Simulation summary

At the DD-PBE0 on HSE06 geometries level, the complex formed by substitutional La on the Hf site and substitutional Sc on the Hf site in baddeleyite-type HfO2 (charge -1, spin 1/2, about C1 symmetry, nucleus: Hf with 7 O at 2.02 to 2.30 Å, 3.82 Å from the atom with the most spin) (remark: this charge is never the stable one) shows an integrated spin magnetization in the atom's Voronoi volume of 0.003 electrons.
At the r2SCAN on HSE06 geometries level, substitutional Au on the Si site in 4H-SiC (4H polytype, charge +1, spin 1, on the hexagonal site of Si, about Cs symmetry, nucleus: C with 4 Si at 1.88 to 1.89 Å, 2.92 Å from the atom with the most spin) (remark: the ground state is unsure) shows an integrated spin magnetization in the atom's Voronoi volume of 0.033 electrons.
According to DD-PBE0 on HSE06 geometries, the complex formed by a substitutional Au atom and a substitutional S atom in Si (charge 0, spin 1/2, about Cs symmetry, nucleus: Au with 3 Si at 2.35 to 2.38 Å and 1 S at 2.77 Å, part of the defect and with the most spin) has an integrated spin magnetization in the atom's Voronoi volume of 0.193 electrons.
According to DD-PBE0 on HSE06 geometries, the complex formed by substitutional Cl on the O site and substitutional Y on the Al site in alpha-Al2O3 (charge 0, spin 1/2, about C1 symmetry, nucleus: Al with 6 O at 1.83 to 2.02 Å, 2.89 Å from the atom with the most spin) (remark: this charge is never the stable one) has an integrated spin magnetization in the atom's Voronoi volume of 0.008 electrons.
At the DD-PBE0 on HSE06 geometries level, F on O's site next to N on O's site in cubic Y2O3 (space group Ia-3) (charge +1, spin 1/2, about C1 symmetry, nucleus: Y with 5 O at 2.21 to 2.32 Å and 1 N at 2.48 Å, 2.48 Å from the atom with the most spin) shows an integrated spin magnetization in the atom's Voronoi volume of 0.035 electrons.
At the r2SCAN on HSE06 geometries level, the complex formed by substitutional Al on the La site and substitutional N on the O site in A-type La2O3 (charge 0, spin 1/2, on the O site with 6 La at a mean 2.73 Å, about Cs symmetry, nucleus: La with 6 O at 2.36 to 2.85 Å and 1 N at 2.75 Å, 2.75 Å from the atom with the most spin, mean of 2 alike) (remark: this charge is never the stable one) shows an integrated spin magnetization in the atom's Voronoi volume of -0.004 electrons.
At the HSE level, Si on Al's site next to Ti on Al's site in wurtzite AlN (space group P63mc) (charge -1, spin 3/2, about C1 symmetry, nucleus: Si with 4 N at 1.68 to 1.79 Å, part of the defect, 3.21 Å from the atom with the most spin) shows an integrated spin magnetization in the atom's Voronoi volume of 0.032 electrons, a site-projected net spin of s character (PAW sphere) of 0.010 electrons, a p-projected spin magnetization within the atom's PAW sphere of 0.011 electrons and a d contribution to the site's PAW-sphere spin magnetisation of 0.004 electrons.